a free-standing (010) film of 6 cation layers cut from monoclinic (P21/c) HfO2 (with 1 × (O added as a peroxide) on each face per 26 Å² cell) was studied in r2SCAN on r2SCAN+rVV10 geometries (remark: not checked against measurements), where its γ_surf (mean of both faces, relative to the crystal and free O2 at 0 K) equals 1.54 J/m^2, its relative energy (references: bulk monoclinic P21/c and free O₂, 0 K) equals 421.6 meV per cation, its ΔE_rxn for bare film + O₂ → surface peroxide, per O added (negative if exothermic) equals -0.041 eV and its absolute vacuum-level difference between the two surfaces equals 0.00 eV.

a substrate-free Hf₀.₅Zr₀.₅O₂ film 6 cation layers thick, cut parallel to the (001) plane of the tetragonal P42/nmc crystal (Miller indices referred to a 3.6 × 3.6 × 5.2 Å cell, alternating Hf and Zr planes, 2×1 supercell, clean surfaces) was studied in HSE06 on r2SCAN+rVV10 geometries (remark: not checked against measurements; it may have no barrier to the lower form; only metastable), where its γ_surf (mean of both faces) equals 1.30 J/m^2, its E_rel (reference: bulk monoclinic P21/c) equals 470.5 meV per cation and its absolute vacuum-level difference between the two surfaces equals 0.00 eV.

Within one-shot HSE06 on r2SCAN+rVV10 orbitals and geometries, a freestanding (111)-oriented monoclinic ZrO₂ (P21/c) thin film with a thickness of 5 cation layers (HF uptake: 1 per 49 Å² per face) (remark: not checked against measurements) is found to have a γ_surf (mean of both faces, relative to the crystal and free HF at 0 K) of 0.59 J/m^2, a relative energy (references: bulk monoclinic P21/c and free HF, 0 K) of 181.3 meV per cation and a mean HF uptake energy per molecule, relative to the adsorbate-free film (negative if downhill) of -2.019 eV.

a free-standing rutile (P42/mnm) GeO₂(001) slab with 10 cation layers (without adsorbed species) was studied in PBEsol on r2SCAN+rVV10 geometries (remark: not checked against measurements), where its γ_surf (mean of both faces) equals 2.15 J/m^2, its relative energy E_rel (bulk P42/mnm rutile = 0) equals 521.8 meV per cation and its absolute vacuum-level difference between the two surfaces equals 0.01 eV.

a free-standing (001) film of 6 cation layers cut from α-PbO2-type (Pbcn) SnO2 (indexed on a 4.7 × 5.7 × 5.2 Å cell, bare) was studied in PBEsol on r2SCAN+rVV10 geometries (remark: not checked against measurements), where its γ_surf (mean of both faces) equals 1.55 J/m^2, its relative energy E_rel (bulk P42/mnm rutile = 0) equals 479.9 meV per cation, its parent-crystal energy referenced to the bulk P42/mnm rutile phase equals 42.4 meV per cation and its absolute vacuum-level difference between the two surfaces equals 0.00 eV.

Within r2SCAN+rVV10 on rescaled PBEsol geometries, the (3 3 -1) surface of RuAl (Pm-3m) (unreconstructed, vicinal to (110), lowest-energy edge termination in PBEsol at midway chemical potentials, whose least coordinated atom is Al with 7 neighbours, with 0.5 more Al atoms per period than the crystal and its terraces would have) (remark: not checked against measurements) is found to have a γ_surf (chemical potentials midway between the pure elements' limits) of 2.73 J/m^2.

The (011) surface plane of rhodium silicide (Pnma, orthorhombic) (outer planes as cut: Rh2/Rh2/Si2/Si2 at depths of 0.0/0.3/1.0/2.1 Å, axes: 5.6 × 3.1 × 6.4 Å) was studied in optB88-vdW//rev-vdW-DF2 (remark: not checked against measurements), where its γ_surf (at mid-range chemical potentials) equals 2.65 J/m^2.

Within r2SCAN on r2SCAN+rVV10 geometries, a free-standing (112) film of 6 cation layers cut from anatase (I41/amd) TiO2 (with 1 × (O replaced by 2 F) on each face per 29 Å² cell) (remark: not checked against measurements) is found to have a γ_surf (mean of both faces, relative to the crystal and free HF and H2O at 0 K) of 0.08 J/m^2, a substitution energy per O replaced with 2 F, relative to the clean slab, with HF as reactant and H₂O as by-product (negative if exothermic) of -1.655 eV and an absolute vacuum-level difference between the two surfaces of 0.01 eV.

Within HSE06 on r2SCAN+rVV10 geometries, free-standing wz-GaN(0001) (bulk space group P6_3mc, thickness of 3 cation layers) (2×2 cell (35 Å²), adsorbed ion pairs at 3 per cell, F⁻ on the positive face, H⁺ on the negative face) (remark: not checked against measurements) is found to have a γ_surf (mean of both faces, relative to the crystal and free HF at 0 K) of 0.16 J/m^2 and a ΔE vs. bulk WZ (P63mc) + free HF at 0 K of 58.0 meV per cation.

The (213) surface of MoSi2 (I4/mmm) (axes: 3.2 × 3.2 × 7.9 Å) was studied in optB88-vdW//rev-vdW-DF2 (remark: not checked against measurements), where its γ_surf equals 2.40 J/m^2.